crystal  space group  theory  formation energy [eV atom⁻¹]
tetragonal BiTaO<sub>4</sub> (bismuth tantalate)  I4<sub>1</sub>/amd  DFT-PBEsol  -2.15